Computed values

We ran HSE06 on hexagonal Zr2N2Se (space group #194) (at 8 GPa) and found that its volumetric change is -4.355 %.
We ran r²SCAN on trigonal La3Te2S (space group #164) (at 4 GPa) and found that its volumetric change is -5.351 %.
When tetragonal Ni4Sr3BaSi4 (space group #107) (at 3 GPa) is calculated with r²SCAN, the volumetric change is -15.26 %.
We ran r²SCAN on rhombohedral ordered AlP0.2Sb0.8 (space group #160) (at 1.5 GPa) and found that its volumetric change is -2.348 %.
When trigonal PbGe8Si3 (space group #156) (at 2 GPa) is calculated with r²SCAN, the volumetric change is -2.671 %.
We ran r²SCAN on trigonal InNi2PdSb (space group #156) (at 10 GPa) and found that its volumetric change is -6.153 %.
We ran r²SCAN on rhombohedral TaLaCa2O6 (space group #148) (at 20 GPa) and found that its volumetric change is -11.43 %.
When tetragonal Mg4CsPAs2 (space group #123) (at 3 GPa) is calculated with r²SCAN, the volumetric change is -8.014 %.
When TiAl3-type Pd3In (space group I4/mmm) (at 2.5 GPa) is calculated with r²SCAN, the volumetric change is -1.481 %.
We ran r²SCAN on rutile-type magnesium dihydride (at 3 GPa) and found that its volumetric change is -5.045 %.
When trigonal ordered Sn0.25Si0.25Ge0.5 (space group #156) (at 3 GPa) is calculated with r²SCAN, the volumetric change is -4.093 %.
When trigonal ordered Mg0.5Hg0.5Te (space group #156) (at 1 GPa) is calculated with r²SCAN, the volumetric change is -2.410 %.
We ran r²SCAN on trigonal Sr3SSe2 (space group #164) (at 0.5 GPa) and found that its volumetric change is -1.037 %.
When rhombohedral Zn4MgSeTe4 (space group #160) (at 1 GPa) is calculated with r²SCAN, the volumetric change is -1.946 %.
When trigonal PtTiS2Se2 (space group #164) (at 6 GPa) is calculated with r²SCAN+D3(BJ), the volumetric change is -10.90 %.
We ran r²SCAN on InAlSb2 (space group P-4m2) (at 1 GPa) and found that its volumetric change is -1.911 %.
We ran HSE06 on trigonal LuLa3O6 (space group #156) (at 20 GPa) and found that its volumetric change is -11.88 %.
When trigonal Ga2Au2ScCa (space group #164) (at 4 GPa) is calculated with r²SCAN, the volumetric change is -4.874 %.
We ran HSE06 on B2NP (space group P3m1) (at 16 GPa) and found that its volumetric change is -5.940 %.
We ran r²SCAN on tetragonal AuPd2Zr (space group #139) (at 10 GPa) and found that its volumetric change is -4.835 %.
We ran r²SCAN on trigonal In2AgNiPd (space group #156) (at 8 GPa) and found that its volumetric change is -6.002 %.
We ran r²SCAN on tetragonal AgCoSc2 (space group #123) (at 1.5 GPa) and found that its volumetric change is -1.576 %.
When trigonal TiSi2C3 (space group #156) (at 5 GPa) is calculated with r²SCAN, the volumetric change is -2.329 %.
When tetragonal MgSrSb (space group #139) (at 2 GPa) is calculated with r²SCAN, the volumetric change is -4.403 %.
We ran r²SCAN on YCuOSe (space group P4/nmm) (at 10 GPa) and found that its volumetric change is -8.817 %.
When CsScS2 (space group P63/mmc) (at 1.5 GPa) is calculated with r²SCAN, the volumetric change is -2.765 %.
We ran HSE06+D3 on cubic tetrafluorogermane (space group #217) (at 2 GPa) (remark: doubtful: two programs disagree under rVV10) and found that its volumetric change is -13.85 %.
We ran r²SCAN on trigonal ordered In0.5Al0.5N (space group #156) (at 5 GPa) and found that its volumetric change is -2.776 %.
We ran r²SCAN on hexagonal NiRu5 (space group #187) (at 5 GPa) and found that its volumetric change is -1.533 %.
We ran r²SCAN on tetragonal MgAs2 (space group #98) (at 4 GPa) and found that its volumetric change is -7.635 %.
We ran r²SCAN on rhombohedral CrMo2VO6 (space group #146) (at 8 GPa) and found that its volumetric change is -2.742 %.
When γ'-molybdenum monocarbide (at 4 GPa) is calculated with r²SCAN, the volumetric change is -1.093 %.